r2SCAN+rVV10 gives trigonal SSr3Te2 (No. 164) a mean on site force constant (Sr) of 70 N/m, a mean on site force constant (Te) of 75 N/m and a mean on site force constant (S) of 61 N/m.